monoclinic HfO2, space group P21/c, doped with bismuth (6.25% of cation sites) and containing 1.56% compensating oxygen vacancies, cell and ions relaxed to zero stress, single Hf30Bi2O63 SQS cell; HSE06 (remark: not checked against measurements); pseudocubic short-axis length 5.146 Å; intermediate-length cell edge in the pseudocubic setting 5.211 Å; longest pseudocubic axis 5.321 Å
(Y,Ti):HfO2, tetragonal P42/nmc, 12.5% Y plus 6.25% Ti cation-site substitution with compensating vacancies on 3.12% of O sites, cell and ions relaxed to zero stress, single Hf26Y4Ti2O62 SQS cell; HSE06 (remark: not checked against measurements; the tetragonal cell is distorted, and is tetragonal only on average); pseudocubic short-axis length 5.084 Å; intermediate-length cell edge in the pseudocubic setting 5.122 Å; longest pseudocubic axis 5.130 Å
(Y,Gd):ZrO2, tetragonal P42/nmc, 6.25% Y plus 6.25% Gd cation-site substitution with compensating vacancies on 3.12% of O sites, cell and ions relaxed to zero stress, single Zr28Y2Gd2O62 SQS cell; LDA (remark: not checked against measurements); pseudocubic short-axis length 5.074 Å; intermediate-length cell edge in the pseudocubic setting 5.077 Å; longest pseudocubic axis 5.090 Å
silicon-doped o-HfO2 (Pbcn), dopant content 3.12% of cation sites, cell and ions relaxed to zero stress, single Hf31SiO64 SQS cell; LDA (remark: not checked against measurements); pseudocubic short-axis length 4.869 Å; intermediate-length cell edge in the pseudocubic setting 5.117 Å; longest pseudocubic axis 5.604 Å
t-phase ZrO2 (space group P42/nmc) with 25 cation% Ge, cell and ions relaxed to zero stress, single Zr24Ge8O64 SQS cell; PBEsol (remark: not checked against measurements; the tetragonal cell is distorted, and is tetragonal only on average); pseudocubic short-axis length 5.005 Å; intermediate-length cell edge in the pseudocubic setting 5.034 Å; longest pseudocubic axis 5.248 Å
monoclinic ZrO2, space group P21/c, doped with cadmium (3.12% of cation sites) and containing 1.56% compensating oxygen vacancies, cell and ions relaxed to zero stress, single Zr31CdO63 SQS cell; HSE06 (remark: not checked against measurements); pseudocubic short-axis length 5.158 Å; intermediate-length cell edge in the pseudocubic setting 5.201 Å; longest pseudocubic axis 5.330 Å
t-ZrO2:Y (P42/nmc) with 6.25% Y on the cation sublattice and 1.56% charge-compensating V_O on the O sublattice, Zr30Y2O63 SQS supercell, one configuration, matched to the polar phase's (111) plane at 0% biaxial strain, own lowest-energy orientation; r²SCAN (remark: not checked against measurements); pseudocubic short-axis length 5.105 Å; intermediate-length cell edge in the pseudocubic setting 5.116 Å; longest pseudocubic axis 5.222 Å
lanthanum and tungsten co-doped tetragonal-phase ZrO2 (P42/nmc), at 6.25% and 3.12% of cation sites, respectively, cell and ions relaxed to zero stress, single Zr29La2WO64 SQS cell; PBEsol (remark: not checked against measurements); pseudocubic short-axis length 5.111 Å; intermediate-length cell edge in the pseudocubic setting 5.111 Å; longest pseudocubic axis 5.208 Å